First-principles data

Calculations on the reaction Mg-O + HF → Mg-F + H-O of one molecule with one Mg-O bond in amorphous MgSiO3 (at one 2.02 Å bond picked for a low product, with the attacked Mg bonded to 5 O, and the leaving O to 1 Si and 2 Mg at angles of 91° and 137° to the bond) with PBE0-D3(BJ) on r2SCAN+rVV10 geometries (remark: not checked against measurements; a learned potential made the glass; other bonds change too; the search is unsure in glasses with a metal; counted from a lower form of the glass) yield an energy of the molecule beside the bond before it reacts (relative to the free gas and the empty glass) of -1.04 eV.
With r2SCAN on r2SCAN+rVV10 geometries, we obtain for the reaction Si-N + H2S → Si-SH + H-N of one molecule with one Si-N bond in a-SiCN:H with 39 at.% H (modeled as Si36N22C28H54) (one site selected as typical, initial bond length 1.75 Å, attacked Si linked to 1 N and 3 C, leaving-group N to 3 Si at 119° and 143° to the bond being broken) (remark: not checked against measurements; the glass is a bond-switching model) an energy of the molecule beside the bond before it reacts (relative to the free gas and the empty glass) of 0.11 eV.
With r2SCAN+rVV10, we obtain for the reaction Si-CH3 + H2O → Si-OH + CH4 of one molecule with one Si-CH3 bond in p-OSG (SiCOH) with 2 CH3 per 3 Si (cell composition Si27C18O45H54) (one bond chosen as representative, 1.84 Å long, coordination 3 O + 1 C at the attacked Si and 3 H + 1 Si at the leaving C, angles to the bond at that C 111°, 111°, 111°) (remark: not checked against measurements; the glass is a bond-switching model) an energy of the molecule beside the bond before it reacts (relative to the free gas and the empty glass) of -0.46 eV.
Calculations on the reaction P=O + H2O → P(OH)-OH of one molecule with one P=O bond in Si28B6P4O75 model of BPSG with three B and two P for every 14 Si (at one representative 1.45 Å bond, attacked P with P–O bond lengths of 1.45, 1.56, 1.57 and 1.61 Å, double-bonded O bound to 1 P) with r2SCAN+rVV10 (remark: not checked against measurements; the glass is a bond-switching model) yield an energy of the molecule beside the bond before it reacts (relative to the free gas and the empty glass) of -0.70 eV.
With r2SCAN+rVV10, we obtain for the reaction Si-O + H2 → Si-H + H-O of one molecule with one Si-O bond in carbon-bridged OSG (SiCOH) with bridging CH2:O = 1:3 (model Si32C16O48H32) (one site picked for a low-lying TS, d(Si–O) = 1.63 Å, ∠Si–O–Si = 138°, attacked Si bound to 3 O + 1 C, leaving O to 2 Si) (remark: not checked against measurements; the glass is a bond-switching model) an energy of the molecule beside the bond before it reacts (relative to the free gas and the empty glass) of -0.11 eV.
Calculations on the reaction Si-H + H2 → Si-H + H2 of one molecule with one Si-H bond in amorphous SiC:H dielectric whose H atomic fraction is 42% (represented by Si40C44H60) (single representative bond, r = 1.48 Å, attacked Si: r(Si-H) = 1.48 Å, r(Si-C) = 1.85/1.87/1.89 Å, leaving H: bound to 1 Si) with r2SCAN on r2SCAN+rVV10 geometries (remark: not checked against measurements; the glass is a bond-switching model) yield an energy of the molecule beside the bond before it reacts (relative to the free gas and the empty glass) of 0.01 eV.
Calculations on the reaction Si-O + HF → Si-F + H-O of one molecule with one Si-O bond in densified glassy SiO2 (attack at the Si of one SiO4 unit, 1.64 Å bond picked for low final-state energy, leaving O shared by 2 Si with a bridging angle of 123°) with r2SCAN on r2SCAN+rVV10 geometries (remark: not checked against measurements; the glass is a bond-switching model) yield an energy of the molecule beside the bond before it reacts (relative to the free gas and the empty glass) of 0.20 eV.
Calculations on the reaction Si-O + H2O → Si-OH + H-O of one molecule with one Si-O bond in amorphous organosilicate dielectric (SiCOH) containing one -CH3 group per silicon atom (simulated as Si22C22O33H66) (site selected as typical, Si–O distance 1.62 Å, first shell of 3 O and 1 C for the attacked Si and 2 Si for the leaving O, Si–O–Si = 168°) with PBE0-D3(BJ) on r2SCAN+rVV10 geometries (remark: not checked against measurements; the glass is a bond-switching model) yield an energy of the molecule beside the bond before it reacts (relative to the free gas and the empty glass) of -0.14 eV.
Calculations on the reaction C=C + HF → C(F)-CH of one molecule with one C=C bond in hydrogen-containing amorphous carbon (36 at.% H, cell formula C96H54) (at one 1.35 Å bond picked as typical, with the attacked C bonded to 3 C, and the double bond's other C to 1 H and 2 C at angles of 120° and 124° to the bond) with rev-vdW-DF2 on r2SCAN+rVV10 geometries (remark: not checked against measurements; the glass is a bond-switching model) yield an energy of the molecule beside the bond before it reacts (relative to the free gas and the empty glass) of -0.34 eV.
With r2SCAN on r2SCAN+rVV10 geometries, we obtain for the reaction Si-N + NH3 → Si-NH2 + H-N of one molecule with one Si-N bond in Si2N2O in non-crystalline form (for one 1.79 Å Si–N bond chosen for its low-energy transition state, attacked Si coordinated by 4 N, leaving N by 3 Si, Si–N–Si angles 93° and 156° to that bond) (remark: not checked against measurements; a learned potential made the glass) an energy of the molecule beside the bond before it reacts (relative to the free gas and the empty glass) of -0.11 eV.
With r2SCAN+rVV10, we obtain for the reaction Si-O + NH3 → Si-NH2 + H-O of one molecule with one Si-O bond in a-SiOCN (11 at.% H, Si40O40N18C10H14 supercell) (one 1.65 Å bond screened for low saddle-point and product energies, nearest neighbours 2 O plus 2 N for the attacked Si and 2 Si for the leaving O, whose bond angle is 134°) (remark: not checked against measurements; the glass is a bond-switching model) an energy of the molecule beside the bond before it reacts (relative to the free gas and the empty glass) of -0.65 eV.
With rev-vdW-DF2 on r2SCAN+rVV10 geometries, we obtain for the reaction B-C + HF → B-F + H-C of one molecule with one B-C bond in amorphous SiBCN with 8% H (modelled as Si28B24N54C8H10) (at one 1.59 Å bond picked for a low transition state, with the attacked B bonded to 2 N and 1 C, and the leaving C to 3 B and 1 Si at angles of 99°, 116° and 126° to the bond) (remark: not checked against measurements; the glass is a bond-switching model; this glass's gap and easiest reactions may be those of defects) an energy of the molecule beside the bond before it reacts (relative to the free gas and the empty glass) of -0.78 eV.
With r2SCAN+rVV10, we obtain for the reaction Si-H + H2 → Si-H + H2 of one molecule with one Si-H bond in Si44N62H26 supercell representing amorphous SiN:H with 20 at% H (one typical site, r(Si–H) = 1.47 Å, CN of attacked Si = 1 H + 3 N, CN of leaving H = 1 Si) (remark: not checked against measurements; the glass is a bond-switching model) an energy of the molecule beside the bond before it reacts (relative to the free gas and the empty glass) of -0.04 eV.
Calculations on the reaction Si-O + HF → Si-F + H-O of one molecule with one Si-O bond in Al2SiO5 in non-crystalline form (for one 1.58 Å Si–O bond chosen for a low-energy transition state, attacked Si bonded to 4 O, leaving O bonded to 1 Si and 1 Al with a bond angle of 142°) with rev-vdW-DF2 on r2SCAN+rVV10 geometries (remark: not checked against measurements; a learned potential made the glass; the search is unsure in glasses with a metal) yield an energy of the molecule beside the bond before it reacts (relative to the free gas and the empty glass) of -0.69 eV.
With rev-vdW-DF2 on r2SCAN+rVV10 geometries, we obtain for the reaction P-O + H2 → P-H + H-O of one molecule with one P-O bond in phosphosilicate glass (PSG) with P:Si = 1:8 (Si32P4O74 model) (for one 1.55 Å P–O bond chosen for a low-energy transition state, attacked P bonded to 4 O, leaving O bonded to 1 P and 1 Si with a bond angle of 147°) (remark: not checked against measurements; the glass is a bond-switching model) an energy of the molecule beside the bond before it reacts (relative to the free gas and the empty glass) of 0.00 eV.
Calculations on the reaction Hf-O + H2O → Hf-OH + H-O of one molecule with one Hf-O bond in amorphous Hf2Si2O5N2 (at one 2.02 Å bond picked for a low transition state, with the attacked Hf bonded to 3 O and 2 N, and the leaving O to 3 Hf at angles of 122° and 133° to the bond) with rev-vdW-DF2 on r2SCAN+rVV10 geometries (remark: not checked against measurements; a learned potential made the glass; other bonds change too; the search is unsure in glasses with a metal) yield an energy of the molecule beside the bond before it reacts (relative to the free gas and the empty glass) of -1.63 eV.